First-principles data

Crystal, Case, Method, Remark, Result
reaction Mo(N(CH3)2)2(NH2)* → Mo(N(CH3)2)(NH2)* + N(CH3)2* on Mo/N-terminated β-Mo2N(001), -, rev-vdW-DF2, this method puts whole depositions too far uphill, reaction energy with each species adsorbed separately -0.11 eV
CH2* → CH* + H* on Ir(111) precovered with 3.9 C/nm², 1.03 nm² cell, optB88-vdW//rev-vdW-DF2, not checked against measurements; an adsorbed state may be short-lived; the layer rearranges into a lower form than its reference; the search may have missed a lower arrangement of the layer, reaction energy with each species adsorbed separately -0.37 eV
the reaction CH2CC* + O* → CHCC* + OH* on Mo(321), -, RPBE//rev-vdW-DF2, not checked against measurements, reaction energy with each species adsorbed separately 0.15 eV
amorphous-phase Si2N2O, "reaction Si-O + HF → Si-F + H-O of one molecule with one Si-O bond, at one 1.61 Å bond picked as typical, with the attacked Si bonded to 3 O and 1 N, and the leaving O to 2 Si at an angle of 122° to the bond", r²SCAN on r²SCAN+rVV10 geometries, the same calculation in r2SCAN+rVV10 missed its lab check on reaction energies; a learned potential made the glass; the attacked bond doesn't fully break, energy of the product minus that of the free molecule plus the empty glass 1.05 eV
the reaction HiPr-amd* → iPr-amd* + H* on Al-terminated θ-CuAl2(001), "HiPr-amd: N,N'-diisopropylacetamidine, iPr-amd: N,N'-diisopropylacetamidinate", r²SCAN+rVV10//rev-vdW-DF2, not checked against measurements, reaction energy with each species adsorbed separately -0.01 eV
otherwise hydrogen-covered 4H-SiC(0001), "reaction PH2* → PH* + H* (decomposition of an adsorbed fragment; the group's H moves to a surface Si atom that is two bonds from its site) at two neighbouring top atoms (Si-PH2 and bare Si), 0.98 nm² cell", ωB97M-V//r²SCAN+rVV10 with a CCSD(T) cluster correction, not checked against measurements, "net energy change on reaction, ΔE -0.41 eV"
CH3NCH2* → CH3NCH* + H* on Si/Ti-terminated Ti5Si3(0001), -, rev-vdW-DF2, not checked against measurements; the program warned about an electronic state, reaction energy with each species adsorbed separately -1.55 eV
"fluorinated beta-Ga2O3(010), 11.6 F/nm²", "ligand transfer F* + Al(CH3)3 → CH3* + AlF(CH3)2, which hands CH3 to a top Ga atom (originally bonded to 3 F and 2 O; already with 2 CH3 in place of as many F; already 2.8 Å from its original site), 1.37 nm² cell", RPBE//r²SCAN+rVV10, "not checked against measurements; a surface atom is also pulled from its site; the surface is metastable, as it has a lower form", "ΔE_rxn (separated reactants → adsorbed products, before desorption) 0.27 eV"